DFT results

GGA-PBEsol predicts that GeSn6C in P3m1 has a formation energy per atom of 0.47 eV per atom. SCAN predicts that Ni4AuPdRh2Ge4 in I4mm (remark: doubtful: it includes the strain energy of another functional's geometry) has a formation energy per atom of -0.41 eV per atom. GGA-PBEsol predicts that ilmenite-type ZnSnO3 in R-3 has a formation energy per atom of -1.58 eV per atom. GGA-PBEsol predicts that Ba3Sr3P3ICl2 in Cm has a formation energy per atom of -1.64 eV per atom. HSE06 predicts that Pd3B in P6_322 (remark: doubtful: it includes the strain energy of another functional's geometry) has a formation energy per atom of -0.37 eV per atom. r²SCAN+SOC gives Hf3Ba3Sb2P4 in P-1 (remark: doubtful: it includes the strain energy of another functional's geometry) a formation energy per atom of -1.16 eV per atom. HSE06 predicts that MoTi2TaP4 in Pmm2 has a formation energy per atom of -1.04 eV per atom. r²SCAN+SOC gives Ta2NbC3 in P4/nmm a formation energy per atom of -0.72 eV per atom. HSE06 predicts that Sc3LuS4F4 in I4mm has a formation energy per atom of -2.96 eV per atom. HSE06 gives Mg2Cd2SSe3 in Amm2 a formation energy per atom of -1.10 eV per atom. PET-MAD-S 1.6 (machine-learned potential) gives GaAlN2 in P-4m2 a formation energy per atom of -1.15 eV per atom. GGA-PBEsol predicts that Ga3In3As2Sb4 in Pmm2 has a formation energy per atom of -0.11 eV per atom.